When I4/mmm Ba4As2O(001) on I41/a SrMoO4(001) is calculated with r²SCAN+rVV10, the W_sep is 0.818 J/m^2, the shortest interatomic distance across the interface is 2.70 Å and the interface dipole potential step ΔV is -0.551 eV.

When a bilayer of ZrTe5 is calculated with r²SCAN+rVV10 (remark: this method failed a lab check: work of separation), the work of separation W_sep is 0.256 J/m^2.

We ran r²SCAN+rVV10 on the In(101)/Ru2B3(10-12) interface, coincidence cell 4 and found that its W_sep is 2.41 J/m^2, its shortest interatomic distance across the interface is 2.41 Å and its work function of the film minus that of the substrate is -1.03 eV.

When the LaPd3(100)/TiN(100) interface is calculated with r²SCAN+rVV10, the W_sep is 2.66 J/m^2, the shortest interatomic distance across the interface is 2.16 Å and the work function of the film minus that of the substrate is 2.07 eV.

We ran r²SCAN+rVV10 on the Al(100)/Ba2MgWO6(110) interface, coincidence cell 4 and found that its shortest interatomic distance across the interface is 1.94 Å and its interface dipole potential step ΔV is 1.29 eV.

We ran r²SCAN+rVV10 on Tl(0001) on Y2SiO5(001) (X2 oxyorthosilicate structure) and found that its interfacial separation is 2.54 Å.

When the ScAlN2(110) [wurtzite (10-10)]/BeTe(110) interface is calculated with r²SCAN+rVV10, the W_sep is 1.25 J/m^2, the shortest interatomic distance across the interface is 1.59 Å and the interface dipole potential step ΔV is -2.55 eV.

When the SnTe(110)/cubic GaN(110) interface is calculated with r²SCAN+rVV10, the W_sep is 1.31 J/m^2, the shortest interatomic distance across the interface is 2.21 Å and the interface dipole potential step ΔV is -0.208 eV.

When the amorphous SiZrO4/4H-SiC interface is calculated with r²SCAN with hybrid band edges (remark: a learned potential made the glass), the valence band step from the insulator to the semiconductor is 2.90 eV.

We ran HSE06 with r²SCAN's spin-orbit shift on MoSSe/MoxW1−xSe2 (x = 0.25) bilayer and found that its theoretical bandgap of the bottom layer is 1.74 eV and its theoretical bandgap of the top layer is 1.94 eV.

When the cubic ZnS(100)/RbH(100) interface is calculated with r²SCAN+rVV10, the W_sep is 0.719 J/m^2, the shortest interatomic distance across the interface is 1.61 Å and the interface dipole potential step ΔV is 1.66 eV.

We ran r²SCAN+rVV10 on the MgAu(111)/Ru(0001) interface and found that its W_sep is 2.89 J/m^2, its shortest interatomic distance across the interface is 2.74 Å and its work function of the film minus that of the substrate is -0.811 eV.